First-principles data

formula; symmetry; system; observed; method; result
orthorhombic PtSi; Pnma; no spin; PtSi (MnP type, Pnma): density = 12.4 g/cm³; DFT-r2SCAN; "ρ_calc 12.29 g/cm3; cohesion energy 5.85 eV/atom; N(EF) 0.224 per eV per atom"
NdTa3O9; P21/m; -; -; DFT-r2SCAN; "ρ_calc 8.25 g/cm3; energy above the lowest-energy combination of other phases -5 meV per atom"
PdPtTe₃; R3̄m; -; -; r2SCAN+rVV10; "ρ_calc 9.55 g/cm3; energy above the lowest-energy combination of other phases 13 meV per atom; cohesion energy 4.01 eV/atom; N(EF) 0.31 per eV per atom"
SmPdGe; Pnma; -; -; DFT-r2SCAN; "ρ_calc 8.99 g/cm3; energy above the lowest-energy combination of other phases 28 meV per atom; N(EF) 0.55 per eV per atom"
Cd₅OS₄; I4̄; -; -; r2SCAN+rVV10; "ρ_calc 5.13 g/cm3; energy above the lowest-energy combination of other phases 44 meV per atom; cohesion energy 3.03 eV/atom"
CaDy₄Zn₅; P4/mmm; -; -; DFT-r2SCAN; "ρ_calc 7.47 g/cm3; energy above the lowest-energy combination of other phases 4 meV per atom; N(EF) 0.88 per eV per atom"
TaAs₆O₁₂; R3̄; -; -; DFT-r2SCAN; "ρ_calc 4.73 g/cm3; energy above the lowest-energy combination of other phases 78 meV per atom; cohesion energy 4.65 eV/atom; N(EF) 0.36 per eV per atom"
Ba₃TaAs₃O; Pnma; -; -; DFT-r2SCAN; "ρ_calc 5.38 g/cm3; energy above the lowest-energy combination of other phases -97 meV per atom; cohesion energy 4.90 eV/atom"
Ag₄HgGe₂S₇; Cc; -; density = 5.321 g/cm³ (monoclinic, calculated from X-ray cell); r2SCAN+rVV10; "ρ_calc 5.36 g/cm3; energy above the lowest-energy combination of other phases 4 meV per atom; cohesion energy 3.36 eV/atom"
HgAl2S4; I-4; -; density = 4.11 g/cm³ (tetragonal, chalcopyrite type, X-ray density); DFT-r2SCAN; "ρ_calc 3.99 g/cm3; energy above the lowest-energy combination of other phases -31 meV per atom; cohesion energy 3.77 eV/atom"
KPd₂Pb₂; I4/mmm; -; -; DFT-r2SCAN; "ρ_calc 8.18 g/cm3; energy above the lowest-energy combination of other phases 45 meV per atom; cohesion energy 3.23 eV/atom; N(EF) 0.31 per eV per atom"
Na₅InS₄; P2₁/m; -; -; r2SCAN+rVV10; "ρ_calc 2.62 g/cm3; energy above the lowest-energy combination of other phases -15 meV per atom; cohesion energy 3.29 eV/atom"